First-principles data

Calculations on an undercoordinated In with one dangling bond, two bonds to P and one to O near the interface of HfO2-capped, In-terminated InP(001) (0.9 Å into the InP from interface 2, the lower cation-terminated (001) face of InP against HfO2, total charge 0, reaction: In-H → bare In + H in a nearby bond) with RPBE + transition-state theory with a kT/h prefactor (remark: one path at one site in one model; the bonds that change differ from those named; the products have a lower arrangement; not checked against measurements) yield a log10(k_rev/s⁻¹) with zero-point energy correction at 125 °C of 3.1 and a log10(k_rev/s⁻¹) with zero-point energy correction at 400 °C of 7.4. Calculations on Si dangling-bond defect of the Si_2O≡Si type near the interface of HfSiO4 on Si(001) (0.7 Å into the Si from interface 1, the upper (001) face of Si against HfSiO4, total charge +1, reaction: Si-H → bare Si + H in a nearby bond) with HISS + transition-state theory with a kT/h prefactor (remark: one path at one site in one model; the same calculation in HSE06 missed its lab check) yield a log10(k_rev/s⁻¹) with zero-point energy correction at 125 °C of 2.3 and a log10(k_rev/s⁻¹) with zero-point energy correction at 400 °C of 6.9. Calculations on a near-interface dangling-bond defect on a C atom bonded to three Si atoms, in SiO2 on the polar (0001)/(000-1) surfaces of 4H-SiC (0.8 Å into the 4H-SiC from interface 2, the C face, (000-1), of 4H-SiC against SiO2, total charge +1, reaction: among the atoms of C-H + H on an anion, a step that breaks O-H and forms C-H) with HISS + transition-state theory with a kT/h prefactor (remark: one path at one site in one model; a more direct path may be much lower; the same calculation in HSE06 missed its lab check) yield a log10(k_rev/s⁻¹) with zero-point energy correction at 125 °C of 7.2 and a log10(k_rev/s⁻¹) with zero-point energy correction at 400 °C of 9.8.